Computed values

monoclinic TiHfS2Se2 (Pm), isolated sheet, 1 layer; PBE+D3(BJ); cleavage energy 0.45 J/m^2
triclinic hafnium titanium tin sulfide Hf4TiSnS12 (P-1), isolated sheet, 2 layers; r2SCAN+D3(BJ); cleavage energy 0.35 J/m^2
trigonal indium gallium selenide InGaSe2 (P-3m1), isolated sheet, 3 layers; PET-OMat-S+D3(BJ) (machine-learned potential); cleavage energy 0.31 J/m^2
TiSnSSe3 (Pm), sheet, 1 layer; r2SCAN+D3(BJ); cleavage energy 0.32 J/m^2
orthorhombic lead tin oxide PbSn3O4 (Pmm2), isolated sheet, 2 layers; DFT (LDA); cleavage energy 0.50 J/m^2
rhombohedral Sb2Se2Te (R-3m), isolated sheet, 3 layers; PBE+D3(BJ); cleavage energy 0.44 J/m^2
kawazulite (Bi2Te2Se), isolated sheet, 2 layers; PET-OMat-S+D3(BJ) (machine-learned potential); cleavage energy 0.42 J/m^2
monoclinic hafnium zirconium selenide HfZrSe4 (P21/m), isolated sheet, 2 layers; PET-OMAD-S+D3(BJ) (machine-learned potential); cleavage energy 0.77 J/m^2
CuI (P3m1), sheet, 4 layers; PET-OMAD-S+D3(BJ) (machine-learned potential); cleavage energy 0.56 J/m^2
rhombohedral C (carbon) (R-3m), isolated sheet, 2 layers; r2SCAN+rVV10; cleavage energy 0.39 J/m^2
rhombohedral CdCl2 (cadmium(II) chloride) (R-3m), isolated sheet, 2 layers; PBE+D3(BJ); cleavage energy 0.20 J/m^2
NaLiNb2Br12 (Pc), sheet, 1 layer; PBE+D3(BJ); cleavage energy 0.27 J/m^2
trigonal MoSSe (P-3m1), isolated sheet, 3 layers; PBE+D3(BJ); cleavage energy 0.57 J/m^2
Sb2Te3 (R-3m), sheet, 3 layers; DFT (LDA); cleavage energy 0.41 J/m^2
trigonal SnSSe (P3m1), isolated sheet, 3 layers; DFT (LDA); cleavage energy 0.19 J/m^2
rhombohedral BiSbTe3 (R3m), isolated sheet, 2 layers; PET-MAD-S 1.6+D3(BJ) (machine-learned potential); cleavage energy 0.35 J/m^2